Computed values

| Compound | Symmetry | Case | Method | Density of states N(E) averaged over approximately EF ± 0.4 eV [states/eV per atom] |
|---|---|---|---|---|
| Ta₃W₁₃ | Amm2 | Cᵢ⁰, 32-atom cell | r2SCAN meta-GGA | 0.379 |